Simulation summary

| formula | system | method | remark | IR band intensity per simulation cell (electric field along the surface normal) [km/mol] |
|---|---|---|---|---|
| α-cristobalite SiO2(101) slab bearing 4.9 single silanols (≡Si-OH) per square nanometer of surface | band of the Si-O stretch of OH bonded to Hf and Si (mixed with the Si-O stretch of OH bonded to Ga and Si; one mode per cell) at the reacting site after the step Ga-O-H* + HfCl4 → Ga-O-HfCl3* + HCl (earlier: GaMe3 binds at O-H and loses Me as CH4, then H2O replaces the grafted group's Me with OH, releasing CH4 (twice)), 1.6 nm² cell | GGA-PBEsol | not checked against measurements; another conformer than in r2SCAN+rVV10; the product may have lower forms | 83 |